{"compound": "nickel hafnium antimonide Ni2HfSb", "space_group": "P63/mmc", "method": "Ziman's formula (on r2SCAN's electron-phonon coupling, with PBEsol's spin-orbit correction)", "(1/ρ)(dρ/dT) of the phonon-limited resistivity at 300 K in r2SCAN with any SOC correction [% per K]": 0.355}
{"compound": "intermetallic ThAl2 (211) surface", "space_group": "Fd-3m", "method": "r2SCAN", "E_vac − E_F [eV]": 3.65}
{"compound": "magnesium cadmium cobalt oxide Mg30CdCoO32", "space_group": "P4/mmm", "method": "r2SCAN+U", "MFP above which phonons contribute half of κ_L at 300 K from the Boltzmann transport equation with r²SCAN+U [nm]": 275.1, "four-phonon scattering fraction for heat-carrying modes at 300 K from the Boltzmann transport equation with r2SCAN+U [%]": 3.0, "enhancement of lattice thermal conductivity by isotopic purification at 300 K (r2SCAN+U) [%]": 3.8}
{"compound": "magnesium mercury telluride MgHg2Te3", "space_group": "Imm2", "system": "temperature: 600, bands: hse06, carriers: electrons, doping: 19", "method": "strained cells' levels (r2SCAN, without spin-orbit coupling)", "CBM deformation potential E_def [eV]": 4.8}
{"compound": "nickel indium sulfide Ni3In2S2", "space_group": "R-3m", "system": "(0001) surface plane, NSP calculation", "method": "r2SCAN+rVV10", "γ_surf [J/m²]": 0.83}
{"compound": "strontium bismuth antimonide SrBiSb", "space_group": "Cmcm", "method": "r2SCAN+rVV10", "enthalpy of formation [eV per atom]": -0.77}
{"compound": "intermetallic LuHgIn (0001) surface", "space_group": "P63mc", "method": "PBEsol", "γ_surf [J/m²]": 1.12}
{"compound": "spinel CoFe2O4", "space_group": "Fd-3m", "method": "r2SCAN", "bulk modulus K [GPa]": 178, "measured": "bulk modulus 179.4 GPa (inverse spinel, 298 K, reciprocal of measured compressibility)"}
{"compound": "Ta2V3Si", "space_group": "P63/mmc", "method": "Eliashberg theory (on r2SCAN's linear response, with PBEsol's spin-orbit correction)", "r2SCAN electronic specific heat coefficient γ, including any spin-orbit correction [mJ/(mol K²)]": 23.43, "anisotropic Eliashberg T_c (r2SCAN, with any spin-orbit correction) [K]": 10.0, "λ_ep": 0.87, "T_c from the isotropic Eliashberg equations using r2SCAN with any SOC correction applied [K]": 9.7, "relative width of the superconducting gap distribution on the Fermi surface in r2SCAN, with any spin-orbit coupling correction [%]": 31, "clean-limit London penetration depth (r2SCAN, with any spin-orbit correction) [nm]": 84}
{"compound": "sulvanite-type copper tantalum sulfide", "method": "r2SCAN", "high-frequency dielectric constant ε_∞ (r2SCAN)": 5.81}
{"compound": "lanthanum telluride La2Te", "space_group": "I4/mmm", "method": "r2SCAN+rVV10", "shear modulus μ [GPa]": 29, "modulus of elasticity [GPa]": 74}
{"compound": "Ag2MnGeS4", "space_group": "I-4", "method": "r2SCAN, for one domain at 0 K", "absolute c-axis piezoelectric strain coefficient d_33 [pC/N]": 0.0}